When a two-dimensional crystal of TiSn₃S₃Se₅ [#6] (number of layers: 2) is calculated with HSE06+D3 (remark: doubtful), the CBM depth below vacuum is 5.8 eV. When the (112̄0) surface plane of ZnAlSbTe [#160] (slab thickness = 8.7 Å) is calculated with LDA, the CBM depth below vacuum is 3.9 eV. We ran PBEsol on the (110) surface plane of Mg₃BN₃ [#123] (slab thickness = 10.9 Å) and found that its CBM depth below vacuum is 3.3 eV. When the (010) surface plane of Cd₄HgS₄Te [#8] (slab thickness = 6.3 Å) is calculated with r2SCAN, the CBM depth below vacuum is 4.0 eV.